DFT results

We ran r2SCAN on diffusion of the interstitial C along the coincidence interface of Al-terminated θ-CuAl2(001) with Ta-terminated WC-type TaN(0001) (matched at 3:15 surface cells, rotated by 15°, TaN strained by 0.1% and -3.7%) (remark: this method missed its lab check; an idealized interface; some host atoms leave their sites in the lowest form) and found that its segregation energy from the same defect in bulk CuAl2 (negative if bound) is -0.50 eV.
We ran RPBE on diffusion of the pair of substitutional Ti and a vacancy on Al sites along the (211) twin boundary in θ-CuAl2 (remark: not checked against measurements) and found that its segregation energy from the same defect in bulk CuAl2 (negative if bound) is -0.30 eV.